compound & system & functional & remark & result \\
\hline
amorphous Ga2O3 & Ga atom (bonded to 5 O at 1.80 to 2.22 Å), defect-free, quenched sample 3 & r2SCAN with semicore states & such values missed their lab check; a learned potential made the glass & nuclear quadrupole coupling constant C_Q of ⁷¹Ga 25.8 MHz \\
amorphous indium gallium zinc oxide with an atomic ratio of In:Ga:Zn = 2:1:2 & Ga atom (neighbours O at 1.81, 1.84 and 1.84 Å; H at 1.65 Å; nearest metal Zn at 3.12 Å; 1.65 Å from the defect) at an O vacancy holding one H (charge -1; as H on metal; the missing O was bonded to 1 In, 1 Ga and 1 Zn; nearest metals Ga at 1.8 Å, Zn at 2.0 Å, In at 2.5 Å, Zn at 3.0 Å and Zn at 3.3 Å) & LAK on r2SCAN geometries & such values missed their lab check; a learned potential made the glass; it may ionize in a larger cell; metals trap two of the electrons, and in HSE06 such forms are almost never as stable as charge +1; includes a lasting rearrangement of the glass & nuclear quadrupole coupling constant C_Q of ⁷¹Ga 11.8 MHz; quadrupolar asymmetry parameter ηQ 0.18 \\